Simulation summary

SrTiO$_{3}$ perovskite, (110) film at -3% biaxial strain, space group Imma, pseudocubic axes a ≤ b; LDA (remark: not checked against measurements; functionals disagree on whether it's polar; omits the quantum motion that keeps real SrTiO3 non-polar); ionic polarization P$_{ion}$ (nominal charges): 0.0 μC/cm2
perovskite CaTiO3 with 2 La for Ca and 1 Ca vacancy in 8 formula units, lowest arrangement found, stress-free, space group Pmm2, pseudocubic axes a ≤ b ≤ c; GGA-PBEsol (remark: not checked against measurements; the perovskite cell's tilts and polarity may come from its cation order; the cell is polar, so this may be a frozen ferroelectric's response; includes local shifts around the defects); ionic polarization P$_{ion}$ (nominal charges): 27.8 μC/cm2
Ruddlesden-Popper Ba2TiO4, (001) film at 0% biaxial strain, space group Fmm2, the ideal Ruddlesden-Popper cell's axes a ≤ b; GGA-PBEsol (remark: not checked against measurements; functionals disagree on whether it's polar; the cell is polar, so this may be a frozen ferroelectric's response); ionic polarization P$_{ion}$ (nominal charges): 7.0 μC/cm2
NaTaO$_{3}$ perovskite, (001) film at +3% biaxial strain, space group Cc, pseudocubic axes a ≤ b; LDA (remark: not checked against measurements; the cell is polar, so this may be a frozen ferroelectric's response; the soft mode is very sensitive to the pseudopotentials); ionic polarization P$_{ion}$ (nominal charges): 22.5 μC/cm2
anatase TiO$_{2}$ co-doped with 2 In and 1 Mo on Ti sites per 8 formula units, stress-free P1 structure, lowest-energy arrangement identified, parent anatase axes, a ≤ b; LDA (remark: not checked against measurements; the cell is polar, so this may be a frozen ferroelectric's response; includes local shifts around the defects); ionic polarization P$_{ion}$ (nominal charges): 4.3 μC/cm2
anatase TiO$_{2}$ co-doped with 2 Sc and 1 Mo on Ti sites per 8 formula units, lowest-energy arrangement identified, unstressed, Cm, a ≤ b in the ideal anatase setting; GGA-PBEsol (remark: not checked against measurements; the cell is polar, so this may be a frozen ferroelectric's response; includes local shifts around the defects); ionic polarization P$_{ion}$ (nominal charges): 2.6 μC/cm2
CaTiO$_{3}$-based perovskite alloy with 1 Y on the Ti sublattice and 1 F on the O sublattice per 8 formula units, lowest-energy config. found, stress = 0, SG P1, pseudocubic a ≤ b ≤ c; GGA-PBEsol (remark: not checked against measurements; the cell is polar, so this may be a frozen ferroelectric's response; includes local shifts around the defects); ionic polarization P$_{ion}$ (nominal charges): 9.6 μC/cm2
defective BaTiO$_{3}$ in the perovskite structure with 1 O vacancy and 2 Ti-site Ga per 8 f.u., minimum-energy configuration among those sampled, fully optimized, P4mm symmetry, a ≤ b ≤ c in pseudocubic notation; GGA-PBEsol (remark: not checked against measurements; the cell is polar, so this may be a frozen ferroelectric's response; includes local shifts around the defects); ionic polarization P$_{ion}$ (nominal charges): 16.2 μC/cm2
a (110) superlattice of perovskite SrTiO3 and BaTiO3, 1 and 3 cation planes in turn, stress-free, space group Pm, pseudocubic axes a ≤ b; r2SCAN+rVV10 (remark: not checked against measurements; the cell is polar, so this may be a frozen ferroelectric's response; omits the quantum motion that keeps real SrTiO3 non-polar); ionic polarization P$_{ion}$ (nominal charges): 21.3 μC/cm2
perovskite CaTiO3 with 1 La for Ca and 1 Ga for Ti in 8 formula units, one quasi-random cell, stress-free, space group P1, pseudocubic axes a ≤ b ≤ c; GGA-PBEsol (remark: not checked against measurements; the cell is polar, so this may be a frozen ferroelectric's response; includes local shifts around the defects); ionic polarization P$_{ion}$ (nominal charges): 4.7 μC/cm2
SrTiO$_{3}$ perovskite, (110) film clamped to the lattice of SrVO3, space group Imma, pseudocubic axes a ≤ b; LDA (remark: not checked against measurements; functionals disagree on whether it's polar; omits the quantum motion that keeps real SrTiO3 non-polar); ionic polarization P$_{ion}$ (nominal charges): 0.0 μC/cm2
rutile TiO2 with 1 Al for Ti and 1 interstitial H in 8 formula units, lowest arrangement found, (101) film clamped to the lattice of MoO2, space group P1, the ideal rutile cell's axes; LDA (remark: not checked against measurements; for one orientation of the dopants; the cell is polar, so this may be a frozen ferroelectric's response; undoped rutile TiO2 comes out much too soft; includes local shifts around the defects); ionic polarization P$_{ion}$ (nominal charges): 20.9 μC/cm2
SrTiO$_{3}$ perovskite, (001) film clamped to the lattice of BaSnO3, space group Ima2, pseudocubic axes a ≤ b; LDA (remark: not checked against measurements; the cell is polar, so this may be a frozen ferroelectric's response; omits the quantum motion that keeps real SrTiO3 non-polar); ionic polarization P$_{ion}$ (nominal charges): 44.7 μC/cm2
(Y, H) co-doped anatase TiO$_{2}$ (1 Y_Ti + 1 H_i in 8 f.u.), stress-free P1 structure, lowest-energy arrangement identified, parent anatase axes, a ≤ b; LDA (remark: not checked against measurements; the cell is polar, so this may be a frozen ferroelectric's response; includes local shifts around the defects); ionic polarization P$_{ion}$ (nominal charges): 5.7 μC/cm2
perovskite BaZrO3, (001) film at +3% biaxial strain, space group Ima2, pseudocubic axes a ≤ b; LDA (remark: not checked against measurements; functionals disagree on how polar it is; the cell is polar, so this may be a frozen ferroelectric's response; its symmetry isn't settled); ionic polarization P$_{ion}$ (nominal charges): 6.9 μC/cm2
Zr-substituted rutile TiO$_{2}$ (4 Zr_Ti per 8-f.u. cell), stress-free monoclinic Cm structure, one SQS configuration, indexed on the ideal rutile cell with a ≤ b; LDA (remark: not checked against measurements; the cell is polar, so this may be a frozen ferroelectric's response; undoped rutile TiO2 comes out much too soft; includes local shifts around the defects); ionic polarization P$_{ion}$ (nominal charges): 7.7 μC/cm2
CaTiO$_{3}$ perovskite, Pm phase under (001) epitaxial strain of -1%, referred to pseudocubic axes a ≤ b; GGA-PBEsol (remark: not checked against measurements; functionals disagree on whether it's polar; the cell is polar, so this may be a frozen ferroelectric's response); ionic polarization P$_{ion}$ (nominal charges): 9.4 μC/cm2
perovskite BaTiO3, (001) film at +1% biaxial strain, space group Amm2, pseudocubic axes a ≤ b; GGA-PBEsol (remark: not checked against measurements; the cell is polar, so this may be a frozen ferroelectric's response); ionic polarization P$_{ion}$ (nominal charges): 24.4 μC/cm2
rutile TiO$_{2}$ with 2 La_Ti and 1 V_O per 12-f.u. cell, lowest-energy configuration in the search, zero-stress geometry, symmetry P1, a ≤ b along the parent rutile axes; r2SCAN+rVV10 (remark: not checked against measurements; the rutile cell is probably only metastable; the rutile cell is partly reconstructed; the rutile cell can't hold a distortion that may lower it; an anion lies between two sites, so this means little; the cell is polar, so this may be a frozen ferroelectric's response; undoped rutile TiO2 comes out much too soft; includes local shifts around the defects); ionic polarization P$_{ion}$ (nominal charges): 35.3 μC/cm2
Ge-substituted rutile TiO$_{2}$ (1 Ge_Ti per 8-f.u. cell), pseudomorphic (110) film on IrO$_{2}$, Cm symmetry, referred to the ideal rutile axes with a ≤ b; LDA (remark: not checked against measurements; for one orientation of the dopants; the cell is polar, so this may be a frozen ferroelectric's response; undoped rutile TiO2 comes out much too soft; includes local shifts around the defects); ionic polarization P$_{ion}$ (nominal charges): 28.2 μC/cm2
perovskite cell of 8 SrTiO$_{3}$ units with 1 of its strontium atoms replaced by cadmium, stress-free, space group C2, pseudocubic axes a ≤ b ≤ c; GGA-PBEsol (remark: not checked against measurements; functionals disagree on whether it's polar; the cell is polar, so this may be a frozen ferroelectric's response; omits the quantum motion that keeps real SrTiO3 non-polar; includes local shifts around the defects); ionic polarization P$_{ion}$ (nominal charges): 12.1 μC/cm2
(Sb, N) co-doped rutile TiO$_{2}$ with 2 Sb replacing Ti and 2 N replacing O in 8 formula units, stress-free Imm2 phase, lowest-energy configuration sampled, parent rutile axes ordered a ≤ b; r2SCAN+rVV10 (remark: not checked against measurements; functionals disagree on whether it's polar; the cell is polar, so this may be a frozen ferroelectric's response; undoped rutile TiO2 comes out much too soft; includes local shifts around the defects); ionic polarization P$_{ion}$ (nominal charges): 7.3 μC/cm2
Ruddlesden-Popper-type Sr$_{3}$Ti$_{2}$O$_{7}$, (001) film at +2% biaxial strain, space group Cmc21, the ideal Ruddlesden-Popper cell's axes a ≤ b; LDA (remark: not checked against measurements; functionals give different space groups; the cell is polar, so this may be a frozen ferroelectric's response); ionic polarization P$_{ion}$ (nominal charges): 12.0 μC/cm2
(110)-oriented SrTiO$_{3}$/BaTiO$_{3}$ perovskite superlattice, 2 and 2 cation planes in turn, stress-free, space group Pc, pseudocubic axes a ≤ b; GGA-PBEsol (remark: not checked against measurements; the cell is polar, so this may be a frozen ferroelectric's response; omits the quantum motion that keeps real SrTiO3 non-polar); ionic polarization P$_{ion}$ (nominal charges): 19.4 μC/cm2